DFT results

* Cu₆MgAl [P-6m2], keeping the Cu₆ZnAl lattice: rMS-RPBEl density of states within about 0.2 eV of the Fermi level 0.316 states/eV per atom
* HfZrLi2 [P4mm]: DFT-HSE06 density of states within about 0.2 eV of the Fermi level 0.436 states/eV per atom, mean Fermi velocity 3.432 10⁵ m/s, shear modulus (Hill average) 23.67 GPa, Young's modulus (Hill average) 58.12 GPa, elastic constant C11 118.1 GPa, elastic constant C12 12.02 GPa
* LaPt4Zn2 [I4/mmm]: DFT (LDA) density of states within about 0.2 eV of the Fermi level 0.498 states/eV per atom
* Ti₂CoIr₃ [R-3m]: MS-PBEl density of states within about 0.2 eV of the Fermi level 1.244 states/eV per atom
* 211 MAX phase V₂AlC, uniaxially strained by -3% along [11-20], zero transverse strain: r2SCAN+D3(BJ)-ATM density of states within about 0.2 eV of the Fermi level 0.500 states/eV per atom, energy relative to the unstrained cell 12.72 meV/atom, uniaxial stress, positive in tension -11.84 GPa
* MgLaAg₂ [R-3m]: WC density of states within about 0.2 eV of the Fermi level 0.773 states/eV per atom, mean Fermi velocity 4.577 10⁵ m/s
* CoAuIn₃ [P3m1]: optB86b-vdW density of states within about 0.2 eV of the Fermi level 0.363 states/eV per atom
* half-Heusler ErPtBi, (001) plane strained biaxially by +2%: DFT-PBEsol (remark: doubtful) density of states within about 0.2 eV of the Fermi level 2.791 states/eV per atom, energy relative to the unstrained cell 9.083 meV/atom
* Nb₆VAl [Cmmm]: r2SCAN+SOC density of states within about 0.2 eV of the Fermi level 1.104 states/eV per atom
* LiCu2BiS4 [I-42m], +1.5% biaxial strain in the (001) plane: DFT-PBEsol density of states within about 0.2 eV of the Fermi level 0.454 states/eV per atom, energy relative to the unstrained cell 1.310 meV/atom, mean in-plane stress, positive in tension 0.699 GPa
* Li₂AuGe [F-43m]: optB86b-vdW density of states within about 0.2 eV of the Fermi level 0.264 states/eV per atom, mean Fermi velocity 9.509 10⁵ m/s
* PdGa [Pm-3m]: optB88-vdW density of states within about 0.2 eV of the Fermi level 0.332 states/eV per atom, mean Fermi velocity 8.866 10⁵ m/s
* Hf4N3 [I4/mmm]: DFT-r2SCAN density of states within about 0.2 eV of the Fermi level 0.423 states/eV per atom
* FeSi2 [P4/mmm], -2% uniaxial strain along [001]: vdW-DF3-opt1 density of states within about 0.2 eV of the Fermi level 0.387 states/eV per atom, mean Fermi velocity 2.141 10⁵ m/s, energy relative to the unstrained cell 6.732 meV/atom, uniaxial stress, positive in tension -9.005 GPa
* InGa₃NAs₃ [Pm]: TM density of states within about 0.2 eV of the Fermi level 0.044 states/eV per atom
* WRuIr₂ [P4/mmm], keeping the WRuNi₂ lattice: MS-B86bl density of states within about 0.2 eV of the Fermi level 0.418 states/eV per atom, mean Fermi velocity 6.299 10⁵ m/s
* LaCd2SnGe [I4mm]: DFT-HSE06 density of states within about 0.2 eV of the Fermi level 0.289 states/eV per atom
* Ba₂FeAgO₆ [Fm-3m]: AM05 (remark: not the ground state) density of states within about 0.2 eV of the Fermi level 0.590 states/eV per atom, spin polarisation near the Fermi level -38.21 %, largest spin moment on one atom 2.411 μB
* ZrTiN2 [P-6m2]: r2SCAN+D3(BJ)-ATM density of states within about 0.2 eV of the Fermi level 0.277 states/eV per atom, mean Fermi velocity 4.210 10⁵ m/s, Drude plasma energy (mean over directions) 4.389 eV, Drude plasma energy (in the basal plane) 3.407 eV, Drude plasma energy (along c) 5.879 eV, resistivity times mean free path, ρλ (mean over directions) 14.50 10⁻¹⁶ Ω m²
* B5N4Sb [I-4m2]: AM05 density of states within about 0.2 eV of the Fermi level 0.116 states/eV per atom
* TaMoIr₂ [I-4m2]: DFT-HSE06 density of states within about 0.2 eV of the Fermi level 0.658 states/eV per atom, mean Fermi velocity 4.810 10⁵ m/s
* Pb₄GeSn₃ [P2]: r2SCAN+rVV10 density of states within about 0.2 eV of the Fermi level 0.162 states/eV per atom
* RuIr₃ [Pmmm]: optB86b-vdW density of states within about 0.2 eV of the Fermi level 0.905 states/eV per atom, mean Fermi velocity 5.770 10⁵ m/s
* Ba₂Au₃Ga [Pmm2]: DFT-HSE06 density of states within about 0.2 eV of the Fermi level 0.447 states/eV per atom
* La3FeSb [P4mm]: SCAN density of states within about 0.2 eV of the Fermi level 0.746 states/eV per atom
* NbRhCoZn [I-4m2], pressure: 20 GPa: DFT-PBEsol density of states within about 0.2 eV of the Fermi level 0.410 states/eV per atom, mean Fermi velocity 4.942 10⁵ m/s
* TiIr [Cmcm], keeping the VIr lattice: DFT-HSE06 density of states within about 0.2 eV of the Fermi level 0.404 states/eV per atom
* ScInAuAl [Pmmm]: DFT-PBEsol density of states within about 0.2 eV of the Fermi level 0.432 states/eV per atom, shear modulus (Hill average) 51.12 GPa, Young's modulus (Hill average) 131.0 GPa, Poisson's ratio (Hill average) 0.281, longitudinal speed of sound in a polycrystal 4.421 km/s, transverse speed of sound in a polycrystal 2.440 km/s
* WTa₂Mo₆ [P-31m]: HSE12s+SOC density of states within about 0.2 eV of the Fermi level 0.370 states/eV per atom
* LiCo₂Ge [Fm-3m]: DFT-r2SCAN density of states within about 0.2 eV of the Fermi level 0.406 states/eV per atom, mean Fermi velocity 5.179 10⁵ m/s, Drude plasma energy (mean over directions) 5.359 eV, resistivity times mean free path, ρλ (mean over directions) 9.624 10⁻¹⁶ Ω m²
* YRhPtPd [Pmmm]: DFT-PBEsol density of states within about 0.2 eV of the Fermi level 1.060 states/eV per atom, mean Fermi velocity 3.388 10⁵ m/s, shear modulus (Hill average) 75.10 GPa, Young's modulus (Hill average) 197.0 GPa, Drude plasma energy (mean over directions) 5.023 eV, resistivity times mean free path, ρλ (mean over directions) 7.964 10⁻¹⁶ Ω m²
* WRuAl [P3₁12]: DFT-r2SCAN density of states within about 0.2 eV of the Fermi level 0.583 states/eV per atom